Compound & Method & Remark & Result \\
\hline
lone iridium adatom at an A step on Ir(111) whose edge has tantalum in every second site & r2SCAN+rVV10 & the added element's arrangement is assumed & distance to the nearest Ir atom (at the step's foot) 2.55 Å; Bader charge (at the step's foot) -0.34 e; magnitude of its Hirshfeld spin moment (at the step's foot) 0.00 μB \\
single adatom of Mo on the Cu(111) substrate capped with one pseudomorphic Ir layer & r2SCAN+rVV10 & the added element's arrangement is assumed & distance to the nearest Ir atom (at its lowest site) 2.34 Å; height above the clean surface's outermost atom (at its lowest site) 2.44 Å; Bader charge (at its lowest site) 0.79 e; magnitude of its Hirshfeld spin moment (at its lowest site) 0.00 μB \\